First-principles data

cubic Cd₄Te₃Se (P-43m), n-type carriers / HSE06 with spin–orbit coupling / Seebeck coefficient at 600 K (doping 1e+18 per cm³) -295 μV/K / Seebeck coefficient at 600 K (doping 1e+19 per cm³) -126 μV/K
hexagonal YNb₃S₆ (P6₃/mcm), positive charge carriers (holes) / r2SCAN with spin–orbit coupling (remark: The undoped crystal's own electrons and holes change the coefficient by 10 μV/K or more up to 10¹⁸ per cm³ at 600 K and up to 10¹⁹ at 900 K, and the second set's often at heavier doping and lower temperature too. Those values hang on the gap, and on giving electrons and holes the same relaxation time. r2SCAN usually makes a gap too narrow. HSE06 gives these bands a gap of 0.85 eV) / Seebeck coefficient at 600 K (doping 1e+18 per cm³) 395 μV/K / Seebeck coefficient at 600 K (doping 1e+19 per cm³) 312 μV/K / Seebeck coefficient at 600 K (doping 1e+20 per cm³) 149 μV/K / Seebeck coefficient at 600 K (doping 1e+21 per cm³) 73 μV/K
tetragonal BaSrF₄ (I4₁/amd), n-type carriers / r2SCAN with spin–orbit coupling / Seebeck coefficient at 600 K (doping 1e+18 per cm³) -499 μV/K / Seebeck coefficient at 600 K (doping 1e+19 per cm³) -303 μV/K / Seebeck coefficient at 600 K (doping 1e+20 per cm³) -128 μV/K
Dion–Jacobson perovskite RbSr₂Nb₃O₁₀, positive charge carriers (holes) / HSE06 with spin–orbit coupling / Seebeck coefficient at 600 K (doping 1e+18 per cm³) 807 μV/K / Seebeck coefficient at 600 K (doping 1e+19 per cm³) 608 μV/K / Seebeck coefficient at 600 K (doping 1e+20 per cm³) 410 μV/K / Seebeck coefficient at 600 K (doping 1e+21 per cm³) 208 μV/K
monoclinic Bi₂OF₄ (C2/c), n-type carriers / HSE06 with spin–orbit coupling / Seebeck coefficient at 600 K (doping 1e+18 per cm³) -698 μV/K / Seebeck coefficient at 600 K (doping 1e+19 per cm³) -500 μV/K / Seebeck coefficient at 600 K (doping 1e+20 per cm³) -303 μV/K / Seebeck coefficient at 600 K (doping 1e+21 per cm³) -117 μV/K
chalcopyrite-type LiPN₂, n-type carriers / HSE06 with spin–orbit coupling / Seebeck coefficient at 600 K (doping 1e+18 per cm³) -476 μV/K / Seebeck coefficient at 600 K (doping 1e+19 per cm³) -281 μV/K / Seebeck coefficient at 600 K (doping 1e+20 per cm³) -111 μV/K
BaZnOTe (P63mc), electrons / HSE06 with spin–orbit coupling / Seebeck coefficient at 600 K (doping 1e+18 per cm³) -473 μV/K / Seebeck coefficient at 600 K (doping 1e+19 per cm³) -286 μV/K / Seebeck coefficient at 600 K (doping 1e+20 per cm³) -141 μV/K / Seebeck coefficient at 600 K (doping 1e+21 per cm³) -72 μV/K
orthorhombic CaSn₄Te₅ (Immm), n-type carriers / HSE06 with spin–orbit coupling / Seebeck coefficient at 600 K (doping 1e+18 per cm³) -441 μV/K / Seebeck coefficient at 600 K (doping 1e+19 per cm³) -306 μV/K / Seebeck coefficient at 600 K (doping 1e+20 per cm³) -154 μV/K / Seebeck coefficient at 600 K (doping 1e+21 per cm³) -83 μV/K